Calculated properties

crystal & symmetry & system & theory & remark & result \\
\hline
adsorbed CH$_{3}$C(O)CHC(O)O on Cu(111) & - & - & r²SCAN+rVV10//rev-vdW-DF2 & the same calculation in rev-vdW-DF2 missed its lab check & formation energy (against CH4(g), H2O(g) and H2(g)) 5.30 eV \\
gaseous C6H3F2 (SMILES Fc1c[c]cc(F)c1) & - & - & ωB97M-V//ωB97X-D3(BJ) & not checked against measurements & adiabatic electron affinity 1.69 eV \\
bare TiN(100) & - & ordered monolayer of the phosphonic acid C6H7O3P (R-PO(OH)2 → RPO3* + H2, R = phenyl), 3.2 molecules per nm², 2 per cell & rev-vdW-DF2 & this kind of calculation missed its lab check; such tilts were far too large & mean tilt of the tails from the surface normal 4 degrees \\
carbon (C) & Fd$\bar{3}$m, No. 227 & point defect Re$_\text{C}$, under the most favourable growth conditions for the dopant, Δμ_Re = -0.18 eV and Δμ_C = 0.12 eV relative to the elemental phases & r²SCAN with HSE06 band edges & not converged with the cell's size; not checked against measurements & formation energy with Fermi level at valence band top (charge +1) 11.19 eV; formation energy with Fermi level at valence band top (charge 0) 12.94 eV; formation energy with Fermi level at valence band top (charge -1) 16.22 eV; formation energy with Fermi level in mid gap 12.94 eV \\
gas-phase reaction HfCl3(NiPr2) → HfCl3(NHiPr) + propene & - & - & CCSD(T)//PBE0-D3(BJ) & not checked against measurements & reaction enthalpy at 298 K 78.8 kJ/mol \\
porous organosilicate glass (SiCOH) with two methyl groups to three Si (modelled as Si27C18O45H54) & - & one CH4 molecule, at one cell's bottleneck, centred 3.16 Å from the nearest atom of the undisturbed glass, closest contact H to H 2.90 Å & r²SCAN on r²SCAN+rVV10 geometries & not checked against measurements; the glass is a bond-switching model & barrier to permeation (highest point of the easiest path through the glass, relative to the free gas) -0.04 eV; barrier to diffusion (highest point of the easiest path through the glass, relative to the lowest site) 0.00 eV \\
second transition state in the aqueous cleavage of the Si-N bond of Si(OH)3-NH2 (a cluster model of silicon nitride) by acid hydrolysis with H3O⁺ & - & 2 further explicit waters, etchant at 1 mol/L, associative path; at this point: Si-N breaks and 4 H transfers & B3LYP-D4/C-PCM & - & Si-N distance (bond to the leaving group) 2.694 Å; magnitude of the imaginary frequency 113 cm-1 \\
amorphous Si3N4 with 4.3 NH2 and 4.3 NH per nm² & - & N atom (in C6H18HfN3; bonded to 2 C and Hf; N-C 1.45 Å, N-Hf 2.02 Å) of the adsorbed product of the step N-H* + Hf(NMe2)4 → N-Hf(NMe2)3* + HNMe2, coverage 0.86 per nm² & HSE06 ΔSCF on r²SCAN+rVV10 geometries & not checked against measurements; one small patch, and a learned potential made the glass; the surface is metastable, as it has a lower form; the product may have lower forms & core-level N 1s binding-energy shift (relative to N bonded to 2 C and Hf in gaseous Hf(NMe2)4) -0.76 eV \\
gas-phase dissociative electron attachment e⁻ + In(vinyl)3 → In(vinyl)2⁻ + C2H3 & - & - & ωB97M-V//ωB97X-D3(BJ) & not checked against measurements & thermochemical threshold energy at 0 K 1.54 eV \\
gas-phase conversion of RuOF$_{4}$ to RuO(N(CH$_{3}$)$_{2}$)F$_{3}$ by SiH$_{3}$N(CH$_{3}$)$_{2}$ with SiH$_{3}$F as the byproduct & - & - & transition-state theory with Eckart tunneling on r²SCAN-D4//ωB97X-D3(BJ) & not checked against measurements; in ωB97M-V at 300 °C it's limited by collisions, so only an upper bound; overstated, as the saddle lies below the reactants & log10 of the rate constant in cm³ molecule⁻¹ s⁻¹ (100 °C, high-pressure limit) -9.5; log10 of the rate constant in cm³ molecule⁻¹ s⁻¹ (200 °C, high-pressure limit) -9.5; log10 of the rate constant in cm³ molecule⁻¹ s⁻¹ (300 °C, high-pressure limit) -9.4; log10 of the rate constant in cm³ molecule⁻¹ s⁻¹ (400 °C, high-pressure limit) -9.4 \\
zinc-blende AlP & F-43m & interstitial Cu, charge +1, no free-carrier scattering, 1e20 defects/cm³ & HSE06 (partly with r²SCAN force constants) + T-matrix and Boltzmann transport & the same calculation in r2SCAN missed its lab check on dopants that give free carriers; the defect's scattering is probably a little low & mean phonon-defect scattering rate (1 THz) 0.27 ns⁻¹; mean phonon-defect scattering rate (1.5 THz) 2.4 ns⁻¹; mean phonon-defect scattering rate (2 THz) 25 ns⁻¹; mean phonon-defect scattering rate (3 THz) 100 ns⁻¹; mean phonon-defect scattering rate (4 THz) 82 ns⁻¹; mean phonon-defect scattering rate (6 THz) 69 ns⁻¹ \\
gas-phase abstraction reaction of H atoms with IrCl3 to give IrCl2 and HCl & - & - & PW6B95-D3(BJ)//ωB97X-D3(BJ) & the same calculation in ωB97M-V missed its lab check on activation energies; strong spin-orbit coupling is left out & activation enthalpy at 298 K (from separated reactants, quartet path) -157.6 kJ/mol \\
substitutional F at the O site in low-density amorphous InGaZnO$_{4}$ (ρ = 5.24 g/cm³) & - & E$_{F}$ = E$_{CBM}$, μ referenced to ½F$_{2}$ and ½O$_{2}$ & hybrid DFT (HSE06) & a learned potential made the glass; not checked against measurements; some of its traps are shallow in r2SCAN, and may ionise in a larger cell & standard deviation over sites of the formation energy (charge -1) 0.38 eV \\
reaction Rh(Me-amd)(CO)* → Rh(Me-amd)* + CO* on Si-terminated MnP-type RhSi(011) (axes b < a < c) & - & Me-amd: N,N'-dimethylacetamidinate & harmonic transition-state theory on optB88-vdW//rev-vdW-DF2 & the same calculation in rev-vdW-DF2 missed its lab check on barriers & log10 of the forward rate constant in s⁻¹ (200 °C) 0.1; log10 of the forward rate constant in s⁻¹ (300 °C) 2.3; log10 of the forward rate constant in s⁻¹ (400 °C) 3.8; log10 of the backward rate constant in s⁻¹ (300 °C, per site at unit coverages) 7.4 \\
gas-phase reaction V(NEtMe)4 + H2O → V(NEtMe)3(OH) + HNEtMe & - & - & ωB97M-V//PBE0-D3(BJ) & not checked against measurements; the barrier from the reactants' complex may be much higher & activation enthalpy at 298 K (one step, from separated reactants) 11.6 kJ/mol; Gibbs energy of activation at 298 K and 1 bar (one step, from separated reactants) 68 kJ/mol; Gibbs energy of activation at 500 K and 1 bar (one step, from separated reactants) 104 kJ/mol; Gibbs energy of activation at 700 K and 1 bar (one step, from separated reactants) 139 kJ/mol \\
m-hafnium(IV) oxide & - & point defect Nb$_\text{Hf}$, charge -1, spin 1, about C1 symmetry, nucleus: Hf with 7 O at 2.06 to 2.25 Å, 3.38 Å from the atom with the most spin & r²SCAN on HSE06 geometries & - & net spin on the atom (in its Voronoi cell) 0.016 electrons \\